{"formula": "bare Ru(0001) versus amorphous SiO2 with 4.1 OH per nm²", "case": "initial uptake of MoOF4 with no inhibitor, precursor at 10 Pa", "xc": "transition-state theory on rev-vdW-DF2//r2SCAN+rVV10 (no better than guessing on published processes)", "remark": "this method missed its lab check on sticking probabilities; first steps on ideal surfaces, not a film's selectivity; one patch of a glass that a learned potential made; the limits are for a further step that takes 1 s or no time; the slab has a lower form; this approach missed its lab check on selectivity; uptake on Ru(0001) may be too high", "lower limit of log10 of the uptake rate on Ru(0001) over that on SiO2 (400 °C)": -1.1, "lower limit of log10 of the uptake rate on Ru(0001) over that on SiO2 (550 °C)": -3.1, "upper limit of log10 of the uptake rate on Ru(0001) over that on SiO2 (400 °C)": 1.5, "upper limit of log10 of the uptake rate on Ru(0001) over that on SiO2 (550 °C)": 2.1}